Calculated properties

Formula, Space group, Case, Method, Remark, Result
amorphous In-Ga-Zn oxide (In:Ga:Zn = 5:1:3), -, "O atom (bonded to 3 In and 1 Zn at 1.94 to 2.29 Å), defect-free, quenched sample 6", HSE06 on r2SCAN geometries, such values missed their lab check; a learned potential made the glass, ¹⁷O quadrupole coupling C_Q (eQV_zz/h) 2.64 MHz
WSe2, -, "primary knock-on tungsten atom, 2H polytype, bonded to 6 Se, 150-atom cell at 0 K, at r2SCAN+rVV10's lattice, kicked about 3° off the line of one of its bonds, away from that neighbour, 42° from pointing at a bonded neighbour, 47° from the c axis, on a line that passes 1.4 Å from the Se atom 3.9 Å ahead, one trajectory after a recoil of 24.8 eV", r2SCAN molecular dynamics, -, "final number of selenium vacancies (V_Se) 0.00; final number of tungsten vacancies (V_W) 1; number of displaced atoms remaining (interstitial, off-site or antisite) 1; number of replacement atoms (excluding antisites) 0.00; final PKA distance d_final from its starting site 3.4 Å"
unmodified tantalum (110), -, "ordered monolayer of the phosphonic acid C8H19O3P (R-PO(OH)2 → RPO3* + H2, R = octyl), 4.35 molecules per nm², 1 per cell", optB88-vdW on rev-vdW-DF2 geometries, this kind of calculation missed its lab check; such changes were mostly too negative; noisy by about 0.05 eV, change in work function after coating (Δφ) -2.13 eV
cubic InAs, "F-43m, no. 216", "Bi_As center, neutral, 1e20 defects/cm³", PBEsol (partly with r2SCAN force constants) + T-matrix and Boltzmann transport, the same calculation in r2SCAN missed its lab check; the host's gap nearly or wholly closes in this functional, kL (T = 200 K) 17.2 W m-1 K-1; kL (T = 400 K) 9.16 W m-1 K-1; kL (T = 600 K) 6.07 W m-1 K-1
cubic Sc2O3, "Ia-3, no. 206", "(Al_Sc–v_Sc) defect complex, charge 0, C1 symmetry, atom: the defect's O, with 1 O and 2 Sc as neighbours", r2SCAN, -, on-site IFC along the stiffest principal axis (rest of the lattice fixed) 40.1 eV/Å²; self-force constant along the middle principal axis with the rest of the lattice frozen 4.43 eV/Å²; lowest eigenvalue of the single-atom Hessian (all other atoms frozen) 3.75 eV/Å²
F-Si(110) surface with each top Si atom singly terminated, -, "etch step (*Si)(*SiF)SiF2 + F(g) → (*SiF)SiF3 + *Si• (F• breaking the Si-Si back bond; once the site has reacted with 1 F2), 1.25 nm² cell", rev-vdW-DF2//r2SCAN+rVV10, not checked against measurements, product energy relative to the separated reactants -4.27 eV; ΔEr for the best of the sites examined (separated reactants to product) -4.78 eV
intermediate complex on the reactant side of the transition state for the gas-phase insertion InF3 + SiHCl → In(SiHClF)F2, -, singlet, PW6B95-D3(BJ)//ωB97X-D3(BJ), not checked against measurements, ΔH_298 with respect to the isolated reactants -170.0 kJ mol⁻¹
"fluorinated α-Al2O3(0001), with 10.2 F per nm²", -, "ligand transfer F* + Zn(CH3)2 → CH3* + ZnF(CH3), which hands CH3 to a top Al atom (originally bonded to 2 O and 2 F), 1.37 nm² cell", transition-state theory on r2SCAN+rVV10, this method missed its lab check on barriers; the products lie above the transition state; the starting site has a lower form, "base-10 logarithm of the forward rate constant in s⁻¹ at 150 °C, with the adsorbed state as the initial state 10.7; base-10 logarithm of the forward rate constant in s⁻¹ at 250 °C, with the adsorbed state as the initial state 10.9; base-10 logarithm of the forward rate constant in s⁻¹ at 350 °C, with the adsorbed state as the initial state 11.1"
transition state for the gas-phase ligand-exchange reaction TaCl5 + Ga(CH3)3 → Ta(CH3)Cl4 + Ga(CH3)2Cl, -, "singlet path, step 1 of 2", ωB97X-D3(BJ), -, r(Ga–Cl) for the bond made in the reaction 2.83 Å; Mayer bond order of the Ga–Cl bond formed in the reaction 0.11
chd adsorbed on Ru(0001) precovered with 1.9 chd per nm², -, "1.59 nm² cell, chd: 1,3-cyclohexadiene", rev-vdW-DF2, this method missed its lab check on clean surfaces; the clean surface's cell may differ in width, adsorption energy difference from the bare surface (positive if weaker) 0.49 eV
Cl-terminated Si0.5Ge0.5(100)-(2×1) (one Cl per dimer atom), -, "C atom (in C6H16NSi; bonded to H, N and 2 C; one of 2 alike) of reacted SiH3(NiPr2) (split into C6H16ClNSi (with Cl from the slab, with no bond to the surface) and H (on Ge)), coverage 0.82 per nm²", HSE06 ΔSCF on r2SCAN+rVV10 geometries, "its lab check passed, but had no case like this; one random arrangement of the alloy; other products may be lower", "C 1s BE (vs. E_vac of the adsorbate-free surface, one-point calibration to experiment) 291.02 eV"
monoclinic HfO2, "P21/c, no. 14", "Au_Hf center, charge -3, Au relaxed off the site, like an interstitial beside a vacancy, no free-carrier scattering, averaged over directions", HSE06 (partly with r2SCAN force constants) + T-matrix and Boltzmann transport, the same calculation in r2SCAN missed its lab check on dopants that give free carriers; the defect's scattering is probably a little low; the host's anharmonic force constants fit less well than usual, "κ_lat(300 K) at a defect concentration of 1×10¹⁷ cm⁻³ 13.0 W m-1 K-1; lattice thermal conductivity at 300 K for a defect concentration of 1 × 10¹⁸ cm⁻³ 12.9 W m-1 K-1; 300 K lattice thermal conductivity at a defect density of 1E19 cm-3 12.0 W m-1 K-1; kph (300 K, defect conc. 1e20 cm⁻³) 8.24 W m-1 K-1; phononic thermal conductivity at 300 K with 1 × 10²¹ defects per cubic centimetre 3.76 W m-1 K-1"